First-principles data

Calculations on NCO⁻ formation from SbH2(NCO) by gas-phase DEA with loss of neutral SbH2 with ωB97M-V//ωB97X-D3(BJ) (remark: not checked against measurements) yield a thermochemical threshold energy at 0 K of -0.35 eV.

With B2GP-PLYP-D3(BJ)//ωB97X-D3(BJ), we obtain for the gas-phase dissociative electron attachment e⁻ + TiF(NMe2) → Ti(NMe2) + F⁻ (remark: not checked against measurements; a ground state's spin is unsure) a thermochemical threshold energy at 0 K of 3.21 eV.

Calculations on the gas-phase electron-impact dissociative ionization e + RuOF4 → RuOF3⁺ + F + 2e with r2SCAN-D4//ωB97X-D3(BJ) (remark: not checked against measurements) yield a thermochemical threshold energy at 0 K of 13.76 eV.

Calculations on OH⁻ formation from SiOCl(OH) by gas-phase DEA with loss of neutral SiOCl with B2GP-PLYP-D3(BJ)//ωB97X-D3(BJ) (remark: not checked against measurements) yield a thermochemical threshold energy at 0 K of 3.46 eV.

Calculations on the electron-induced dipolar dissociation of gaseous SiHFI2 into F⁻ and SiHI2⁺ with PBE0-D3(BJ)//ωB97X-D3(BJ) (remark: not checked against measurements) yield a thermochemical threshold energy at 0 K of 10.27 eV.

Calculations on electron-attachment-induced SH loss from gas-phase AsH2(SH) giving AsH2⁻ with PBE0-D3(BJ)//ωB97X-D3(BJ) (remark: not checked against measurements) yield a thermochemical threshold energy at 0 K of 1.41 eV.

Calculations on the gas-phase ion-pair formation e⁻ + ZrF4(NMe3) → ZrF4⁻ + NMe3⁺ + e⁻ with PBE0-D3(BJ)//ωB97X-D3(BJ) (remark: not checked against measurements) yield a thermochemical threshold energy at 0 K of 8.09 eV.

With CCSD(T)//ωB97X-D3(BJ), we obtain for the gas-phase dissociative ionization e⁻ + SiH2(SMe2) → SiH2 + Me2S⁺ + 2 e⁻ (remark: not checked against measurements) a thermochemical threshold energy at 0 K of 9.73 eV.

With PBE0-D3(BJ)//ωB97X-D3(BJ), we obtain for the gas-phase dissociative electron attachment e⁻ + BH(OtBu) → BH⁻ + OtBu (remark: not checked against measurements) a thermochemical threshold energy at 0 K of 4.98 eV.

With B2GP-PLYP-D3(BJ)//ωB97X-D3(BJ), we obtain for the gas-phase dissociative ionization e⁻ + IrMeCl → IrMe + Cl⁺ + 2 e⁻ (remark: not checked against measurements; a ground state's spin is unsure) a thermochemical threshold energy at 0 K of 16.17 eV.

With ωB97M-V//ωB97X-D3(BJ), we obtain for the gas-phase dissociative electron attachment e⁻ + HfCp2F → HfCpF⁻ + Cp (remark: not checked against measurements) a thermochemical threshold energy at 0 K of 3.94 eV.

With ωB97M-V//ωB97X-D3(BJ), we obtain for the gas-phase ion-pair formation e⁻ + GaMeF → GaF⁺ + CH3⁻ + e⁻ (remark: not checked against measurements) a thermochemical threshold energy at 0 K of 11.24 eV.